4H-SiC [No. 186], complex formed by the F interstitial and a Si monovacancy by HSE (remark: v_Si–F_i(+1) can rearrange into a lower defect; v_Si–F_i can rearrange into a lower defect; shallow levels aren't counted) -> highest stable charge state q_max 1 e
c-BN, complex formed by Mg on the B site and C on the N site by HSE (remark: shallow levels aren't counted) -> highest stable charge state q_max 1 e, lowest stable q -2 e
wurtzite GaN [P63mc], Ge on Ga's site next to a vacancy of N by HSE (remark: shallow levels aren't counted) -> highest stable charge state q_max 2 e, lowest stable q 0 e
monoclinic HfO2 [No. 14], C on the O site by HSE (remark: the host may rearrange around C_O(+6); C_O(+6) may not be converged; shallow levels aren't counted) -> highest stable charge state q_max 6 e
cubic diamond (C), complex formed by substitutional S and substitutional N by HSE (remark: shallow levels aren't counted) -> highest stable charge state q_max 2 e
beta-Ga2O3, complex formed by Zn on the Ga site and Hf on the Ga site by HSE (remark: shallow levels aren't counted) -> highest stable charge state q_max 1 e, lowest stable q 0 e
low quartz (SiO2), complex formed by an O monovacancy and F on the O site by HSE (remark: F_O–v_O(+3) may not be converged; shallow levels aren't counted) -> highest stable charge state q_max 3 e
θ-Al2O3, complex formed by the H interstitial and the H interstitial by HSE (remark: shallow levels aren't counted) -> highest stable charge state q_max 2 e, lowest stable q -2 e
m-ZrO2, complex formed by Nb on the Zr site and C on the O site by HSE (remark: C_O–Nb_Zr(+7) may not be converged; shallow levels aren't counted) -> highest stable charge state q_max 7 e
diamond cubic Si [No. 227], complex formed by the F interstitial and substitutional Zn by HSE (remark: shallow levels aren't counted) -> highest stable charge state q_max 1 e, lowest stable q -1 e
zinc-blende GaAs [F-43m], N on As's site next to Si on Ga's site by HSE (remark: shallow levels aren't counted) -> highest stable charge state q_max 1 e, lowest stable q -1 e
2H-MoS2 [P63/mmc], N on S's site next to a vacancy of S by HSE (remark: shallow levels aren't counted) -> highest stable charge state q_max 1 e, lowest stable q -1 e